DFT results

r²SCAN ΔSCF on HSE06 geometries gives an O atom (bonded to 1 Si at 1.63 Å and 1 Hf at 1.91 Å with an angle of 163°; 5.1 Å from the defect's centre; at the SiO2/HfO2 interface nearest the channel's lower face) at interstitial H (charge -1; 0.6 Å into the amorphous SiO2 from the SiO2/HfO2 interface nearest the channel's lower face) in a stack of HfO₂/SiO₂/Si(110) (remark: atoms' shifts narrowly missed their lab check; one small model of the interface) a shift in the oxygen 1s binding energy from its average in the interior of the amorphous SiO₂ on the channel's upper face in the structure without the defect of -0.82 eV.
DD-PBE0 on HSE06 geometries predicts that the carbon–magnesium complex (C_B–Mg_B) in BN (F-43m) (charge +1, spin 1/2, about Cs symmetry, nucleus: N with 4 B at 1.56 to 1.57 Å, 2.33 Å from the atom with the most spin, mean of 2 alike) has an isotropic hyperfine parameter A_iso of ¹⁴N of 5.01 MHz, a ¹⁴N anisotropic hyperfine constant b (A∥ = a + 2b) of 4.61 MHz, a ¹⁴N quadrupole coupling constant e²qQ/h of 0.60 MHz and a Voronoi spin population of the atom of 0.071 electrons.
RPBE on rescaled r²SCAN geometries predicts that Br trapped at a vacancy of Al in Ni3Al (Pm-3m) (remark: not checked against measurements; run without spin, though r2SCAN would give the crystal moments; the small cell strains the interstitial, raising its energy) has a log₁₀ cv for 50% Br trapping at 100 °C (cv in vacancies per host atom) of -66.0, a log₁₀ cv for 50% Br trapping at 400 °C (cv in vacancies per host atom) of -37.2 and a log₁₀ cv for 50% Br trapping at 800 °C (cv in vacancies per host atom) of -23.8.
r²SCAN molecular dynamics predicts that the recoil ejection of F from the surface of Si(110), with one H on each top Si atom, then modified (H replaced by F: 0.8 per nm²) (kick along the outward normal to the F atom, which has 1 F-Si bond to the surface and is outermost, 1.25 nm² cell at 0 K) (remark: this method missed its lab check on differences between elements' cohesive energies) has a threshold recoil energy of 6.90 eV and a recoil threshold energy normalised by the frozen-atom removal energy of 1.19.
r2SCAN predicts that a substitutional scandium impurity at the Σ5 (310)[001] symmetric tilt grain boundary in face-centered cubic copper (coverage of 1 Sc per 0.20 nm² of grain boundary, strained in tension perpendicular to the boundary at 0 K without Poisson contraction, 40-site bicrystal supercell with a smallest lateral dimension of 3.6 Å and boundaries separated by 12 Å) (remark: not checked against measurements; too small to tell from the scatter between runs) has a relative change in theoretical tensile strength from the clean GB of 6.8 %.
r²SCAN molecular dynamics predicts that a recoiling W atom in WS2 (2H polytype, bonded to 6 S, 150-atom cell at 0 K, at r2SCAN+rVV10's lattice, kicked about 3° off the line of one of its bonds, away from that neighbour, 42° from pointing at a bonded neighbour, 47° from the c axis, on a line that passes 1.3 Å from the S atom 3.8 Å ahead) (remark: not checked against measurements; from the kinematics of one head-on collision with a free atom) has a minimum incident Xe ion energy to transfer the threshold displacement energy (any surviving defect) of 20.3 eV and a threshold electron energy for any lasting knock-on damage of 885 keV.
HSE06-D3(BJ)//r²SCAN+rVV10 with a ωB97M-V cluster correction gives the etch step (*O)3Si(OH) + HF(g) + NH3(g) → (*O)3SiF + H2O(g) + NH3(g) (HF replacing OH, with NH3 as the proton's relay) on TMS-functionalized amorphous SiO₂ with 2.1 O-TMS groups/nm² and 2.1 OH groups/nm² (reaction site: Si, initial bonds to O: 1.60, 1.61, 1.62 and 1.65 Å, bond broken: 1.62 Å, cell area: 1.45 nm²) (remark: not checked against measurements; one patch of a glass that a learned potential made; one site of one small amorphous model) a reaction energy from separated reactants to separated products of -0.09 eV, a final-state energy relative to the separated reactants (products still adsorbed) of -1.21 eV and a desorption energy E_des of both gas-phase products of 1.13 eV.
r²SCAN+rVV10 predicts that a free-standing (011) slab of monoclinic (P21/c) Hf₀.₅Zr₀.₅O₂ with 8 cation layers (Hf/Zr alternating plane by plane, after adsorption of 3 NH₃ per side per 38 Å² cell) (remark: not checked against measurements; sensitive to the arrangement of H) has an ECN of cation layer 7 from the higher-vacuum-level face of 6.7 and an ECN of cation layer 8 from the higher-vacuum-level face of 6.6.
harmonic transition-state theory on r²SCAN+rVV10//rev-vdW-DF2 gives the elementary step TiCl₄(ads) + Al(ads) → TiCl₃(ads) + AlCl(ads) on Al-terminated Al₃Ti(110) at a precoverage of 17.1 Al nm⁻² (slab cell with a surface area of 1.4 nm²) (remark: the same calculation in rev-vdW-DF2 missed its lab check on clean surfaces' barriers; includes a transfer of charge that depends on the cell, and is probably overstated; the surface itself rearranges; the layer rearranges into a higher form than its reference, and a lower one may exist; the path may rise further; only an estimate, as no saddle converged; may be too fast, as any rise to the separated fragments isn't counted) a log10 of the forward reaction rate per site in s⁻¹ at unit coverages and 200 °C of 11.7, a log10 of the forward reaction rate per site in s⁻¹ at unit coverages and 300 °C of 11.8 and a log10 of the forward reaction rate per site in s⁻¹ at unit coverages and 400 °C of 11.9.
PW6B95-D3(BJ)//ωB97X-D3(BJ) gives the reaction of SnHCl₃ with H₂ to form SnH₂Cl₂ and HCl in the gas phase (remark: the same calculation in ωB97M-V missed its lab check on activation energies) an enthalpy of the singlet transition state relative to the separated reactants at 298 K of 182.2 kJ/mol.
HSE06 on r²SCAN geometries gives an In atom (neighbours O at 2.05, 2.11, 2.12, 2.22 and 2.26 Å; nearest metal Zn at 3.01 Å; 2.66 Å from the defect) at interstitial H (charge +1; as a hydroxyl; nearest metals Ga at 2.6 Å, In at 2.7 Å, In at 2.8 Å, In at 2.9 Å and Zn at 3.3 Å) in amorphous 5:1:6 indium-gallium-zinc oxide (remark: such values missed their lab check, which had only other elements; a learned potential made the glass) a nuclear quadrupole interaction constant C_Q(¹¹⁵In) of -231 MHz and an EFG asymmetry parameter η of 0.58.
rev-vdW-DF2//r²SCAN+rVV10 predicts that the etch step (*Ge)2(*GeI)GeI + HI(g) → (*Ge)(*GeI)GeI2 + *GeH (HI breaking the Ge-Ge back bond) on Ge(100)-(2×1), with one I on each dimer atom (1.28 nm² cell) (remark: not checked against measurements) has an adsorption energy ΔE_ads of the unreacted species (more negative = more strongly bound) of -0.22 eV, a product energy minus the sum of the isolated reactant energies of 0.80 eV and a reaction energy from separated reactants to product at the most favorable site found of 0.64 eV.